Computed values

crystal & symmetry & case & theory & remark & result \\
\hline
ordered Si$_{0.5}$Ge$_{0.1875}$Sn$_{0.3125}$ & P1 & - & HSE & - & theoretical widest gap in the density of states around E$_{F}$ 0.631 eV; theoretical energy separation between the highest filled and lowest empty states 0.631 eV \\
δ-WN & P$\bar{6}$m2 & W-site Zr (Zr$_{W}$), sublattice concentration 1/18 & HSE & doubtful: this method may have relaxed the cell to another structure than the given one & substitution energy E$_{sub}$ -4.07 eV \\